Relaxed structures from a DFT study of these cases:
- an O vacancy with added H near the interface of amorphous Al2O3 on SnO(001)
- an O vacancy near the interface of amorphous Al2O3 on SnO(001)

They can include metastable forms and reference structures, such as a clean host or a free molecule. Learned potentials proposed many of the starting structures, and made any amorphous part.

A periodic cell (Al50HO122Sn48, charge +3), relaxed in r2SCAN+rVV10:
221
Lattice="10.7281 0 0 0 10.7281 0 0 0 28.4067" pbc="T T T"
Sn 7.037 1.975 1.623
Sn 4.496 4.608 1.61
Sn 9.927 4.736 1.597
Sn 7.143 7.391 1.598
Sn 9.679 10.123 1.633
Sn 1.693 2.014 1.674
Sn 1.798 7.434 1.816
Sn 4.258 9.98 1.837
O 8.498 3.382 2.636
O 5.898 5.954 2.737
O 8.583 6.07 2.732
O 5.61 0.587 2.803
O 0.26 0.737 2.834
O 3.134 3.318 2.835
O 3.209 6.011 2.754
O 5.7 8.636 2.802
O 0.335 8.797 2.793
O 8.389 8.75 2.845
O 2.923 0.642 2.917
O 8.283 0.72 2.881
O 5.817 3.268 2.896
O 0.44 3.42 2.903
O 0.546 6.107 2.877
O 3.018 8.662 3.116
Sn 9.711 2.078 3.939
Sn 7.222 4.673 3.874
Sn 9.789 7.409 3.942
Sn 4.39 1.98 3.994
Sn 1.837 4.686 3.978
Sn 4.514 7.251 3.989
Sn 7.029 10.042 3.968
Sn 1.58 10.101 4.05
Sn 7.072 1.94 6.425
Sn 4.551 4.562 6.421
Sn 1.683 1.918 6.47
Sn 9.928 4.64 6.459
Sn 1.849 7.291 6.482
Sn 7.225 7.327 6.468
Sn 4.388 9.903 6.472
Sn 9.754 9.99 6.492
O 3.122 3.221 7.546
O 8.505 3.303 7.521
O 2.983 0.529 7.583
O 5.675 0.546 7.585
O 8.348 0.631 7.62
O 3.266 5.898 7.579
O 5.948 5.922 7.575
O 8.631 5.996 7.606
O 0.431 8.646 7.604
O 0.295 0.609 7.685
O 5.813 3.236 7.713
O 0.439 3.285 7.746
O 0.601 5.958 7.684
O 5.809 8.607 7.657
O 8.481 8.677 7.747
O 3.138 8.56 7.754
Sn 4.381 1.87 8.717
Sn 9.722 1.954 8.749
Sn 1.905 4.59 8.742
Sn 7.239 4.614 8.72
Sn 4.552 7.203 8.752
Sn 9.902 7.297 8.782
Sn 1.723 9.956 8.779
Sn 7.072 10.012 8.762
Sn 1.814 1.782 11.246
Sn 7.14 1.84 11.214
Sn 4.531 4.454 11.178
Sn 10.047 4.484 11.244
Sn 2.044 7.223 11.239
Sn 9.819 9.934 11.227
Sn 7.24 7.239 11.288
Sn 4.367 9.841 11.336
O 3.138 3.206 12.177
O 2.927 0.345 12.309
O 8.286 0.465 12.334
O 3.425 5.842 12.346
O 0.565 8.559 12.282
O 0.251 0.53 12.43
O 8.386 3.204 12.382
O 6.127 5.726 12.436
O 0.766 5.857 12.38
O 5.648 0.56 12.539
O 8.82 5.878 12.451
O 5.93 8.53 12.494
O 0.43 3.191 12.568
O 3.237 8.459 12.634
O 8.638 8.54 12.576
H 4.917 1.063 12.94
Sn 10.118 7.239 13.363
Sn 2.037 4.409 13.461
Sn 9.777 1.842 13.599
Sn 7.512 4.701 13.645
Sn 1.765 9.926 13.626
Sn 4.622 7.125 13.653
Sn 7.197 9.864 13.65
O 10.626 4.691 15.488
Al 10.596 6.704 15.912
O 1.735 6.308 16.157
Sn 4.652 2.785 16.319
Al 1.45 4.576 16.426
O 3.287 8.864 16.361
O 0.007 8.288 16.619
O 8.984 6.105 16.805
Al 9.568 4.442 16.872
O 2.712 3.495 17.055
Al 2.606 7.498 17.125
O 8.569 3.039 17.186
O 3.633 1.034 17.26
O 0.552 1.667 17.257
O 8.867 0.061 17.363
Al 3.893 10.011 17.477
Al 9.81 9.274 17.633
Al 9.638 1.621 17.683
Al 2.157 1.934 17.775
O 5.768 3.652 17.864
O 0.299 4.689 17.93
O 8.213 8.525 18.016
O 5.611 9.459 17.981
Al 7.315 10.198 18.206
Al 8.276 6.797 18.258
O 4.036 6.955 18.254
Al 7.357 2.786 18.577
O 6.577 6.481 18.608
O 1.637 7.161 18.642
O 6.621 1.152 18.689
Al 5.476 7.874 18.813
O 2.806 9.693 18.893
Al 5.851 4.918 19.115
O 9.102 1.983 19.333
Al 0.424 5.902 19.279
O 10.594 9.439 19.251
O 9.354 6.149 19.515
O 2.232 1.841 19.58
Al 3.154 6.205 19.637
O 7.205 4.057 19.832
Al 1.468 8.575 19.859
O 7.707 10.114 19.998
Al 2.849 0.215 20.128
O 1.868 4.984 20.052
O 4.544 5.221 20.272
Al 6.352 0.726 20.47
O 5.64 8.314 20.572
Al 9.442 9.792 20.553
O 4.476 0.553 20.68
Al 2.03 3.289 20.693
O 0.456 7.222 20.745
Al 9.802 2.124 20.898
O 2.957 7.444 20.906
O 1.78 9.899 21.13
O 6.192 2.286 21.349
Al 9.293 6.55 21.329
O 0.495 3.001 21.409
O 8.813 8.331 21.373
Al 7.102 8.951 21.524
O 9.944 0.448 21.564
O 3.526 3.176 21.643
Al 7.198 3.853 21.663
O 8.771 3.119 21.894
O 7.731 5.746 21.872
Al 4.409 7.922 21.851
Al 4.582 1.815 21.967
Al 1.331 6.38 22.084
O 6.72 10.629 22.082
Al 4.235 4.828 22.164
O 10.469 5.503 22.303
O 4.867 6.454 22.637
O 2.522 5.238 22.809
Al 2.006 9.385 22.801
O 3.778 9.191 22.918
Al 10.038 3.844 22.967
O 5.884 4.29 22.964
O 6.711 8.187 23.05
Al 6.593 6.298 23.129
O 1.395 7.767 23.225
Al 10.413 0.586 23.343
O 4.29 1.071 23.516
Al 7.272 0.587 23.59
O 10.483 2.264 23.828
O 1.218 10.58 23.761
O 8.884 10.685 23.987
O 7.152 2.253 24.064
O 8.988 4.347 24.323
Al 4.573 9.922 24.348
O 3.881 3.623 24.582
Al 2.539 4.772 24.58
Al 5.73 3.31 24.678
O 7.033 6.581 24.813
O 6.32 10.348 24.777
Al 6.816 8.393 24.883
Al 1.337 7.388 24.955
Al 3.623 1.771 25.077
O 0.937 4.255 25.093
O 5.021 8.349 25.214
Al 8.251 2.935 25.425
O 2.785 6.375 25.363
O 10.552 6.669 25.429
Al 0.374 2.475 25.537
O 3.489 10.576 25.588
O 1.99 1.8 25.67
Al 9.961 4.98 25.686
O 1.319 8.883 25.772
Al 9.019 10.562 25.807
Al 1.568 10.701 25.819
O 10.588 0.576 25.949
O 5.184 1.987 25.866
O 6.856 3.983 25.881
O 8.38 8.83 25.926
O 7.926 1.149 26.305
Al 6.951 5.667 26.335
Al 4.205 7.159 26.276
Al 6.224 0.698 26.402
O 9.745 3.267 26.405
Al 9.476 7.514 26.639
O 8.656 5.931 26.824
O 5.432 6.179 26.961
O 3.306 8.198 27.386
Al 3.783 9.948 27.39
O 5.445 10.415 27.52
Al 1.488 8.649 27.594
O 2.026 10.371 27.658
O 10.563 8.116 27.841

A periodic cell (Al50HO122Sn48, charge +3), relaxed in r2SCAN+rVV10:
221
Lattice="10.7281 0 0 0 10.7281 0 0 0 28.4067" pbc="T T T"
Sn 7.105 1.9 1.614
Sn 4.498 4.545 1.598
Sn 9.93 4.739 1.587
Sn 7.15 7.317 1.586
Sn 9.743 10.133 1.618
Sn 1.766 2.026 1.664
Sn 1.806 7.445 1.808
Sn 4.324 9.918 1.826
O 8.534 3.344 2.619
O 5.881 5.858 2.727
O 3.189 5.988 2.708
O 5.704 0.486 2.799
O 0.353 0.772 2.819
O 8.563 6.03 2.765
O 5.737 8.537 2.804
O 8.429 8.716 2.759
O 0.373 8.836 2.805
O 3.015 0.624 2.878
O 8.371 0.685 2.911
O 5.85 3.17 2.85
O 3.171 3.302 2.894
O 0.476 3.454 2.862
O 0.526 6.144 2.861
O 3.053 8.637 3.111
Sn 9.778 2.08 3.927
Sn 7.224 4.598 3.863
Sn 9.797 7.414 3.925
Sn 4.456 1.919 3.989
Sn 1.845 4.698 3.966
Sn 4.521 7.185 3.973
Sn 7.101 9.97 3.954
Sn 1.65 10.115 4.035
Sn 7.158 1.831 6.433
Sn 1.796 1.95 6.44
Sn 4.527 4.486 6.431
Sn 9.893 4.644 6.416
Sn 7.22 7.197 6.424
Sn 1.867 7.322 6.437
Sn 9.862 10.017 6.433
Sn 4.496 9.852 6.452
O 3.133 0.535 7.514
O 8.522 3.249 7.502
O 3.21 5.888 7.538
O 5.814 0.408 7.631
O 8.489 0.562 7.649
O 0.451 0.67 7.621
O 0.468 3.36 7.645
O 5.9 5.783 7.576
O 0.545 6.033 7.61
O 5.88 8.463 7.639
O 8.559 8.599 7.568
O 0.493 8.711 7.599
O 5.839 3.102 7.669
O 3.152 3.219 7.67
O 8.579 5.929 7.658
O 3.204 8.559 7.719
Sn 4.478 1.792 8.726
Sn 9.839 1.962 8.723
Sn 7.224 4.512 8.699
Sn 1.849 4.638 8.702
Sn 4.548 7.149 8.736
Sn 9.911 7.324 8.718
Sn 7.205 9.851 8.713
Sn 1.828 9.989 8.73
Sn 7.177 1.344 11.099
Sn 2.05 1.714 11.137
Sn 10.093 4.733 11.116
Sn 4.393 4.573 11.171
H 7.387 3.842 11.343
Sn 7.213 7.188 11.346
Sn 2.08 7.421 11.317
Sn 10.085 10.028 11.274
Sn 4.587 9.769 11.402
O 7.576 3.292 12.134
O 3.167 0.322 12.192
O 3.036 3.269 12.191
O 0.643 6.024 12.291
O 6.072 0.177 12.418
O 8.698 0.641 12.377
O 3.264 5.909 12.367
O 8.717 8.61 12.412
O 0.607 0.678 12.504
O 0.159 3.41 12.506
O 5.894 5.551 12.512
O 8.66 5.896 12.512
O 0.669 8.708 12.505
O 6.074 8.228 12.793
O 3.377 8.498 12.769
Sn 1.889 4.459 13.429
Sn 10.062 7.318 13.374
Sn 10.004 1.837 13.614
Sn 7.354 4.686 13.719
Sn 7.315 9.798 13.685
Sn 2.049 10.079 13.708
Sn 4.588 7.016 13.787
O 10.578 4.729 15.516
Al 10.549 6.718 15.921
O 1.696 6.321 16.17
Sn 4.618 2.806 16.316
O 3.27 8.864 16.377
Al 1.396 4.598 16.457
O 10.695 8.31 16.609
O 8.938 6.127 16.823
Al 9.519 4.465 16.895
O 2.666 3.509 17.046
Al 2.586 7.498 17.136
O 8.532 3.053 17.198
O 3.602 1.049 17.266
O 0.517 1.68 17.267
O 8.835 0.08 17.374
Al 3.863 10.026 17.485
Al 9.777 9.291 17.636
Al 9.604 1.639 17.7
Al 2.125 1.947 17.777
O 5.732 3.668 17.875
O 0.254 4.701 17.955
O 8.182 8.544 18.029
O 5.58 9.473 17.991
Al 7.285 10.214 18.217
Al 8.242 6.818 18.279
O 4.008 6.961 18.268
Al 7.317 2.801 18.587
O 6.545 6.498 18.624
O 6.588 1.166 18.7
O 1.606 7.176 18.65
Al 5.443 7.89 18.825
O 2.776 9.709 18.9
Al 5.818 4.933 19.125
O 9.069 1.999 19.347
Al 0.392 5.92 19.296
O 10.564 9.453 19.255
O 9.322 6.169 19.53
O 2.203 1.857 19.584
Al 3.125 6.216 19.652
O 7.174 4.073 19.841
Al 1.44 8.592 19.865
O 7.678 10.131 20.009
Al 2.82 0.232 20.135
O 1.838 4.998 20.06
O 4.514 5.233 20.286
Al 6.324 0.741 20.48
O 5.611 8.33 20.583
Al 9.414 9.807 20.559
O 4.447 0.567 20.689
Al 2.002 3.303 20.702
O 0.43 7.239 20.755
Al 9.774 2.138 20.909
O 2.929 7.458 20.917
O 1.752 9.915 21.137
Al 9.263 6.566 21.343
O 6.164 2.301 21.358
O 0.468 3.015 21.42
O 8.785 8.347 21.382
Al 7.074 8.966 21.534
O 9.918 0.462 21.572
O 3.496 3.188 21.653
Al 7.17 3.868 21.672
O 8.744 3.135 21.904
O 7.703 5.761 21.882
Al 4.382 7.935 21.862
Al 4.555 1.828 21.977
Al 1.303 6.396 22.096
O 6.692 10.643 22.092
Al 4.207 4.841 22.176
O 10.442 5.519 22.312
O 4.838 6.468 22.649
O 2.494 5.251 22.817
Al 1.981 9.401 22.808
O 3.752 9.205 22.926
Al 10.013 3.858 22.976
O 5.858 4.304 22.974
Al 6.565 6.312 23.139
O 6.685 8.2 23.058
O 1.369 7.783 23.235
Al 10.389 0.599 23.349
O 4.264 1.084 23.525
Al 7.249 0.6 23.598
O 10.455 2.276 23.838
O 1.194 10.594 23.77
O 8.861 10.696 23.994
O 7.127 2.267 24.07
O 8.964 4.36 24.332
Al 4.549 9.937 24.355
O 3.856 3.636 24.589
Al 2.512 4.784 24.587
Al 5.705 3.323 24.686
O 7.01 6.595 24.822
O 6.297 10.362 24.784
Al 6.793 8.407 24.891
Al 1.313 7.403 24.965
Al 3.599 1.784 25.087
O 0.912 4.265 25.1
O 4.998 8.362 25.219
Al 8.228 2.948 25.431
O 2.76 6.387 25.366
O 10.529 6.681 25.437
Al 0.35 2.486 25.546
O 3.465 10.587 25.596
O 1.966 1.812 25.682
Al 9.937 4.992 25.695
O 1.292 8.898 25.784
Al 8.997 10.574 25.815
Al 1.546 10.713 25.834
O 5.16 2.001 25.873
O 6.833 3.995 25.889
O 8.358 8.843 25.935
O 10.566 0.588 25.962
O 7.905 1.163 26.307
Al 6.928 5.679 26.343
Al 4.182 7.166 26.276
Al 6.203 0.714 26.405
O 9.722 3.28 26.414
Al 9.454 7.525 26.647
O 8.634 5.942 26.829
O 5.405 6.184 26.964
O 3.284 8.205 27.382
Al 3.766 9.951 27.393
O 5.426 10.427 27.519
Al 1.469 8.656 27.606
O 2.012 10.378 27.673
O 10.541 8.123 27.851

A periodic cell (Al50HO122Sn48, charge +2, net moment 1 μB), relaxed in r2SCAN+rVV10:
221
Lattice="10.7281 0 0 0 10.7281 0 0 0 28.4067" pbc="T T T"
Sn 7.044 1.982 1.614
Sn 4.483 4.638 1.605
Sn 9.913 4.776 1.59
Sn 7.11 7.393 1.589
Sn 9.655 10.163 1.62
Sn 1.703 2.074 1.664
Sn 1.764 7.492 1.809
Sn 4.237 10.016 1.828
O 8.504 3.394 2.611
O 5.87 5.961 2.747
O 3.178 6.068 2.715
O 8.554 6.083 2.731
O 5.609 0.595 2.784
O 0.258 0.796 2.786
O 3.141 3.371 2.844
O 5.658 8.64 2.763
O 8.351 8.765 2.802
O 0.299 8.854 2.779
O 2.922 0.694 2.902
O 8.282 0.733 2.891
O 5.821 3.274 2.859
O 0.448 3.478 2.877
O 0.514 6.167 2.86
O 2.981 8.72 3.094
Sn 9.718 2.116 3.929
Sn 7.21 4.676 3.873
Sn 9.754 7.45 3.936
Sn 4.397 2.013 3.993
Sn 1.824 4.743 3.973
Sn 4.481 7.284 3.979
Sn 7.008 10.048 3.96
Sn 1.556 10.16 4.039
Sn 7.094 1.921 6.442
Sn 4.547 4.593 6.438
Sn 9.896 4.683 6.45
Sn 1.708 1.988 6.47
Sn 7.174 7.306 6.473
Sn 1.797 7.368 6.455
Sn 4.353 9.945 6.462
Sn 9.704 10.041 6.486
O 8.523 3.305 7.489
O 3.219 5.969 7.516
O 5.668 0.536 7.582
O 2.985 0.601 7.6
O 0.297 0.683 7.616
O 3.155 3.284 7.579
O 5.914 5.901 7.62
O 8.591 5.992 7.63
O 5.746 8.602 7.586
O 0.363 8.721 7.575
O 8.337 0.631 7.689
O 5.838 3.215 7.677
O 0.464 3.372 7.694
O 0.548 6.05 7.658
O 3.064 8.642 7.726
O 8.422 8.671 7.696
Sn 4.413 1.89 8.725
Sn 7.234 4.58 8.74
Sn 1.864 4.677 8.707
Sn 4.492 7.265 8.736
Sn 9.749 1.995 8.768
Sn 9.853 7.351 8.77
Sn 1.669 10.025 8.764
Sn 7.033 9.989 8.79
Sn 4.372 4.542 10.891
Sn 1.84 1.87 11.203
Sn 10.089 4.448 11.278
Sn 2.004 7.315 11.306
Sn 9.678 10.028 11.299
Sn 7.246 7.091 11.446
Sn 4.295 9.947 11.426
Sn 6.754 1.625 11.989
O 3.267 3.292 12.077
O 2.896 0.454 12.326
O 6.117 4.979 12.332
O 0.506 8.614 12.339
O 0.276 0.583 12.362
O 8.8 3.18 12.408
O 3.518 5.928 12.359
O 0.674 3.192 12.544
O 0.8 5.9 12.453
O 8.742 5.851 12.482
O 8.584 8.516 12.535
O 8.376 0.446 12.71
O 5.771 10.584 12.721
O 3.205 8.581 12.775
H 5.481 5.343 12.965
O 6.07 7.802 13.035
Sn 2.163 4.42 13.436
Sn 10.064 7.22 13.361
Sn 1.675 10.072 13.636
Sn 9.906 1.822 13.656
Sn 7.607 4.25 13.736
Sn 7.178 9.563 13.877
Sn 4.296 7.254 13.958
O 10.644 4.7 15.46
Al 10.593 6.717 15.887
O 1.73 6.32 16.15
Sn 4.652 2.803 16.261
O 3.282 8.875 16.344
Al 1.464 4.584 16.389
O 0.039 8.285 16.636
Al 9.577 4.444 16.832
O 8.996 6.108 16.795
O 2.71 3.506 17.054
Al 2.587 7.514 17.115
O 8.582 3.043 17.174
O 3.641 1.04 17.252
O 0.566 1.642 17.281
O 8.872 0.065 17.354
Al 3.896 10.023 17.458
Al 9.815 9.28 17.614
Al 9.646 1.625 17.667
Al 2.172 1.943 17.763
O 5.781 3.66 17.833
O 0.302 4.685 17.909
O 8.221 8.527 18.005
O 5.609 9.462 17.967
Al 8.28 6.798 18.239
O 4.032 6.97 18.242
Al 7.316 10.2 18.175
Al 7.355 2.793 18.546
O 6.579 6.487 18.593
O 1.64 7.159 18.641
O 6.624 1.156 18.669
Al 5.475 7.878 18.796
O 2.808 9.688 18.876
Al 5.852 4.919 19.087
O 10.593 9.446 19.24
O 9.101 1.98 19.319
Al 0.42 5.894 19.252
O 9.355 6.151 19.501
O 2.245 1.843 19.574
Al 3.15 6.208 19.618
O 7.203 4.058 19.814
Al 1.456 8.58 19.843
O 1.863 4.988 20.047
O 7.7 10.114 19.977
Al 2.854 0.214 20.108
O 4.543 5.221 20.248
Al 6.357 0.73 20.445
Al 9.434 9.798 20.532
O 5.636 8.315 20.557
O 4.481 0.55 20.664
Al 2.034 3.289 20.678
O 0.45 7.231 20.734
Al 9.805 2.125 20.878
O 2.952 7.43 20.907
O 1.786 9.899 21.114
O 6.195 2.286 21.332
Al 9.305 6.557 21.31
O 0.498 2.999 21.397
O 8.811 8.337 21.356
O 9.944 0.45 21.549
Al 7.099 8.953 21.503
O 3.53 3.177 21.63
Al 7.202 3.855 21.639
Al 4.41 7.921 21.838
Al 4.586 1.812 21.948
O 8.775 3.122 21.876
O 7.741 5.749 21.855
Al 4.24 4.829 22.141
Al 1.344 6.383 22.057
O 6.725 10.632 22.063
O 10.479 5.504 22.286
O 4.873 6.453 22.619
O 2.53 5.238 22.796
Al 2.008 9.384 22.784
Al 10.044 3.846 22.945
O 5.889 4.291 22.944
O 3.78 9.191 22.904
O 6.712 8.188 23.029
Al 6.599 6.299 23.108
O 1.399 7.766 23.21
Al 10.416 0.587 23.325
O 4.292 1.073 23.499
Al 7.275 0.585 23.571
O 1.22 10.579 23.742
O 10.485 2.264 23.811
O 7.155 2.253 24.044
O 8.887 10.685 23.969
O 8.994 4.346 24.303
Al 4.572 9.922 24.337
O 3.886 3.623 24.57
Al 2.544 4.773 24.564
Al 5.733 3.308 24.658
O 7.038 6.582 24.792
O 6.322 10.348 24.757
Al 1.339 7.389 24.939
Al 6.815 8.394 24.861
Al 3.628 1.769 25.064
O 0.942 4.254 25.078
O 5.022 8.347 25.192
O 2.786 6.376 25.348
Al 8.255 2.934 25.403
O 10.553 6.669 25.408
Al 0.378 2.475 25.519
O 3.493 10.58 25.577
O 1.993 1.801 25.652
Al 9.964 4.98 25.667
O 5.191 1.986 25.849
O 1.327 8.883 25.757
Al 9.023 10.56 25.791
Al 1.574 10.699 25.809
O 10.592 0.576 25.928
O 6.861 3.983 25.858
O 8.378 8.83 25.901
O 7.931 1.149 26.282
Al 6.952 5.667 26.314
Al 4.204 7.163 26.261
Al 6.229 0.696 26.386
O 9.748 3.267 26.385
Al 9.473 7.514 26.616
O 8.657 5.93 26.799
O 5.43 6.174 26.93
O 3.31 8.202 27.372
Al 3.785 9.952 27.4
O 5.456 10.403 27.493
Al 1.487 8.65 27.59
O 2.023 10.375 27.64
O 10.552 8.131 27.809

A periodic cell (Al50HO122Sn48, charge +2, net moment 1 μB), relaxed in r2SCAN+rVV10:
221
Lattice="10.7281 0 0 0 10.7281 0 0 0 28.4067" pbc="T T T"
Sn 7.103 1.983 1.631
Sn 4.532 4.612 1.622
Sn 9.96 4.764 1.608
Sn 7.125 7.392 1.605
Sn 9.68 10.152 1.638
Sn 1.763 2.04 1.684
Sn 1.776 7.457 1.817
Sn 4.259 9.991 1.838
O 8.57 3.397 2.649
O 3.201 6.03 2.716
O 8.581 6.087 2.723
O 5.653 0.585 2.759
O 0.305 0.768 2.796
O 5.898 5.952 2.765
O 5.665 8.631 2.795
O 0.306 8.825 2.788
O 8.357 8.767 2.823
O 2.967 0.656 2.941
O 8.328 0.737 2.92
O 3.209 3.333 2.867
O 5.889 3.265 2.886
O 0.516 3.449 2.88
O 0.539 6.138 2.896
O 2.988 8.681 3.102
Sn 9.78 2.101 3.949
Sn 7.256 4.679 3.893
Sn 4.461 1.983 4.009
Sn 1.875 4.712 3.988
Sn 4.494 7.258 3.994
Sn 9.769 7.437 3.95
Sn 7.029 10.052 3.973
Sn 1.583 10.122 4.055
Sn 1.8 1.939 6.494
Sn 7.161 1.942 6.466
Sn 4.604 4.554 6.479
Sn 9.971 4.682 6.474
Sn 1.816 7.304 6.492
Sn 7.177 7.327 6.5
Sn 4.379 9.903 6.499
Sn 9.73 10.032 6.495
O 5.734 0.536 7.532
O 0.359 0.644 7.61
O 3.251 3.212 7.63
O 8.614 3.332 7.553
O 3.252 5.904 7.551
O 5.941 5.904 7.645
O 8.617 6.019 7.607
O 0.369 8.687 7.577
O 3.044 0.531 7.664
O 8.406 0.661 7.713
O 5.931 3.219 7.734
O 0.558 3.324 7.681
O 0.578 6.005 7.717
O 5.732 8.591 7.663
O 8.416 8.702 7.718
O 3.059 8.568 7.774
Sn 4.503 1.85 8.769
Sn 9.833 1.988 8.767
Sn 1.933 4.614 8.767
Sn 7.303 4.617 8.76
Sn 4.501 7.215 8.786
Sn 9.864 7.343 8.791
Sn 1.689 9.966 8.774
Sn 7.061 10.021 8.806
Sn 4.675 4.544 11.122
Sn 1.776 1.636 11.158
Sn 10.159 4.534 11.248
Sn 1.902 7.246 11.3
Sn 7.151 7.254 11.327
Sn 9.657 9.988 11.282
Sn 4.398 9.855 11.439
Sn 6.993 1.795 11.515
O 0.274 0.6 12.268
O 3.29 5.738 12.272
O 0.377 8.616 12.316
O 2.93 0.376 12.4
O 0.899 3.202 12.377
O 8.94 3.305 12.443
O 5.989 5.672 12.369
O 8.64 5.961 12.383
O 5.791 0.32 12.462
O 0.653 5.907 12.515
O 8.392 0.596 12.649
O 3.745 3.21 12.557
O 5.768 8.375 12.616
O 8.454 8.623 12.6
O 3.069 8.397 12.745
H 4.03 2.307 12.775
Sn 9.917 7.264 13.375
Sn 2.128 4.421 13.5
Sn 7.421 4.458 13.488
Sn 9.939 1.858 13.616
Sn 1.712 9.908 13.648
Sn 4.505 7.038 13.686
Sn 7.039 9.909 13.73
O 10.607 4.71 15.463
Al 10.553 6.708 15.876
O 1.703 6.317 16.138
Sn 4.632 2.799 16.28
O 3.258 8.87 16.342
Al 1.434 4.582 16.39
O 0.001 8.272 16.634
Al 9.545 4.442 16.835
O 8.954 6.099 16.798
O 2.688 3.506 17.056
Al 2.57 7.505 17.101
O 8.555 3.035 17.167
O 3.614 1.035 17.255
O 0.541 1.643 17.28
O 8.848 0.062 17.351
Al 3.871 10.015 17.454
Al 9.789 9.275 17.614
Al 9.622 1.621 17.668
Al 2.147 1.941 17.765
O 5.755 3.658 17.843
O 0.275 4.682 17.908
O 8.193 8.526 18.004
O 5.586 9.461 17.97
Al 8.255 6.796 18.243
O 4.013 6.962 18.239
Al 7.291 10.199 18.177
Al 7.334 2.791 18.549
O 6.556 6.486 18.603
O 1.622 7.156 18.635
O 6.602 1.155 18.671
Al 5.451 7.877 18.796
O 2.787 9.686 18.878
Al 5.831 4.919 19.094
Al 0.399 5.895 19.248
O 10.57 9.446 19.236
O 9.078 1.982 19.319
O 9.334 6.152 19.502
O 2.223 1.842 19.575
Al 3.129 6.206 19.616
O 7.185 4.057 19.816
Al 1.436 8.581 19.835
O 1.842 4.986 20.044
O 7.68 10.114 19.978
Al 2.834 0.212 20.108
O 4.521 5.22 20.252
Al 6.337 0.728 20.447
Al 9.415 9.797 20.532
O 5.614 8.314 20.559
O 4.461 0.549 20.666
Al 2.014 3.289 20.679
O 0.432 7.231 20.73
Al 9.785 2.124 20.878
O 2.932 7.424 20.909
O 1.765 9.896 21.113
O 6.175 2.285 21.333
Al 9.287 6.556 21.311
O 0.479 2.998 21.397
O 8.792 8.335 21.356
O 9.925 0.449 21.548
Al 7.08 8.951 21.504
O 3.51 3.176 21.631
Al 7.183 3.853 21.641
Al 4.389 7.917 21.839
O 8.757 3.121 21.877
O 7.723 5.747 21.857
Al 4.567 1.812 21.95
Al 4.221 4.828 22.143
Al 1.329 6.384 22.054
O 6.706 10.63 22.065
O 10.463 5.505 22.285
O 4.856 6.451 22.623
O 2.511 5.237 22.795
Al 1.99 9.383 22.783
Al 10.028 3.846 22.945
O 5.871 4.288 22.945
O 3.762 9.188 22.905
O 6.696 8.187 23.032
Al 6.583 6.299 23.111
O 1.38 7.765 23.209
Al 10.399 0.586 23.324
O 4.274 1.071 23.501
Al 7.258 0.584 23.573
O 1.203 10.578 23.742
O 10.468 2.263 23.812
O 7.139 2.251 24.044
O 8.871 10.683 23.97
O 8.978 4.346 24.303
Al 4.555 9.92 24.338
O 3.868 3.621 24.57
Al 2.527 4.772 24.563
Al 5.716 3.308 24.659
O 7.023 6.581 24.794
O 6.305 10.346 24.759
Al 1.322 7.387 24.939
Al 6.8 8.392 24.864
Al 3.611 1.768 25.066
O 0.926 4.252 25.079
O 5.006 8.346 25.195
O 2.77 6.375 25.348
Al 8.239 2.933 25.403
O 10.537 6.668 25.41
Al 0.362 2.473 25.52
O 3.478 10.578 25.58
O 1.977 1.798 25.655
Al 9.948 4.978 25.669
O 5.174 1.986 25.849
O 1.312 8.881 25.759
Al 9.008 10.559 25.792
Al 1.558 10.696 25.813
O 10.577 0.573 25.932
O 6.845 3.982 25.858
O 8.364 8.828 25.905
O 7.914 1.148 26.282
Al 6.937 5.665 26.316
Al 4.188 7.16 26.261
Al 6.213 0.696 26.386
O 9.732 3.265 26.385
Al 9.459 7.511 26.621
O 8.642 5.928 26.803
O 5.414 6.171 26.932
O 3.296 8.199 27.374
Al 3.771 9.949 27.403
O 5.439 10.409 27.499
Al 1.475 8.644 27.591
O 2.01 10.369 27.645
O 10.543 8.123 27.815
